(010) Sc2PtSn surface (P21/m, No. 11), thickness t = 8.8 Å
functional: DFT-r2SCAN
DOS within ~0.2 eV of EF: 0.477 states/eV per atom

(100) Mn3Si surface (Pmmn, No. 59), thickness t = 10.2 Å
functional: DFT-PBEsol
remark: doubtful
DOS within ~0.2 eV of EF: 0.995 states/eV per atom
spin polarization ratio near the Fermi energy: -5.44 %
highest spin moment of any atom: 2.159 μB

(100) TiW3N4 surface (Imm2, No. 44), thickness t = 5.7 Å
functional: DFT-PBEsol
DOS within ~0.2 eV of EF: 0.634 states/eV per atom

(010) In6Ga2Bi surface (C2/m, No. 12), thickness t = 4.7 Å
functional: DFT (LDA)
remark: doubtful
DOS within ~0.2 eV of EF: 0.365 states/eV per atom

(010) Sr3Au2Ga4 surface (C2/m, No. 12), thickness t = 6.7 Å
functional: DFT-HSE06
DOS within ~0.2 eV of EF: 0.463 states/eV per atom

(100) Co8Pt3 surface (C2/m, No. 12), thickness t = 11.7 Å
functional: DFT-PBEsol
DOS within ~0.2 eV of EF: 1.190 states/eV per atom
spin polarization ratio near the Fermi energy: -68.26 %
highest spin moment of any atom: 2.030 μB

(101) V3Fe2 surface (P4/mmm, No. 123), thickness t = 11.2 Å
functional: DFT-PBEsol
remark: doubtful
DOS within ~0.2 eV of EF: 1.171 states/eV per atom
highest spin moment of any atom: 0.867 μB

(100) YAu surface (Cmcm, No. 63), thickness t = 9.2 Å
functional: DFT-PBEsol
DOS within ~0.2 eV of EF: 0.660 states/eV per atom

(100) Pt2AuZn6 surface (C2/m, No. 12), thickness t = 8.1 Å
functional: BEEF-vdW
DOS within ~0.2 eV of EF: 0.340 states/eV per atom

(110) Hf3SiN surface (Cmcm, No. 63), thickness t = 9.6 Å
functional: DFT-r2SCAN
DOS within ~0.2 eV of EF: 0.593 states/eV per atom

Mg5TiIr6, (001)-cut slab, parent-cubic {110} orientation, thickness of about 13 Å, with replacement of the outermost magnesium by zinc
functional: DFT-r2SCAN
DOS within ~0.2 eV of EF: 0.398 states/eV per atom

VW2 (I4/mmm)
functional: DFT (LDA)
DOS within ~0.2 eV of EF: 0.426 states/eV per atom
mean Fermi velocity ⟨vF⟩: 7.342 10⁵ m/s

(10-10) CoAg2Cu3 surface (P-3m1, No. 164), thickness t = 9.2 Å
functional: DFT-HSE06
remark: doubtful: the cells may be in different spin or electronic states, so their differences needn't come from the stated change
DOS within ~0.2 eV of EF: 0.273 states/eV per atom
spin polarization ratio near the Fermi energy: -2.19 %
highest spin moment of any atom: 2.190 μB

LaPd4Sn6, (001)-cut slab, thickness: approx. 10 Å, indexing: ordered cell, substitution: Pb for outermost Sn
functional: DFT-PBEsol
DOS within ~0.2 eV of EF: 0.468 states/eV per atom

(100) VCo3Ni4 surface (I4/mmm, No. 139), thickness t = 8.6 Å
functional: DFT-r2SCAN
remark: doubtful
DOS within ~0.2 eV of EF: 0.773 states/eV per atom
spin polarization ratio near the Fermi energy: -53.29 %
highest spin moment of any atom: 2.150 μB

AgCuAl4 (P3m1), (11-20) surface, 5.7 Å film
functional: DFT-PBEsol
remark: doubtful: the cells may differ in a second way, such as a distortion that only some of them made, so their differences needn't come from the stated change
DOS within ~0.2 eV of EF: 0.332 states/eV per atom

(110) Heusler ScPd2In surface (Fm-3m, No. 225), thickness t = 4.6 Å
functional: WC
DOS within ~0.2 eV of EF: 0.516 states/eV per atom

Sn (Pa-3), (110) surface, 8.5 Å film
functional: DFT (LDA)
DOS within ~0.2 eV of EF: 0.515 states/eV per atom

CoPdGe2Si2 (R3m, No. 160)
functional: r2SCAN+rVV10
DOS within ~0.2 eV of EF: 0.211 states/eV per atom

(100) V7Cr surface (I4/mmm, No. 139), thickness t = 10.4 Å
functional: DFT-PBEsol
DOS within ~0.2 eV of EF: 1.503 states/eV per atom

CaPdAuGa2, (100)-cut slab, thickness: approx. 8 Å, indexing: ordered cell, substitution: Cu for outermost Au
functional: DFT-PBEsol
DOS within ~0.2 eV of EF: 0.639 states/eV per atom

(110) HfPdAgAl surface (F-43m, No. 216), thickness t = 9.1 Å
functional: DFT-PBEsol
DOS within ~0.2 eV of EF: 0.586 states/eV per atom

NbTe3 (Cmcm, No. 63), two-dimensional crystal, 2-layer
functional: mBEEF
DOS within ~0.2 eV of EF: 0.430 states/eV per atom

(110) TaPd surface (P4/nmm, No. 129), thickness t = 4.6 Å
functional: MGGAC
DOS within ~0.2 eV of EF: 1.077 states/eV per atom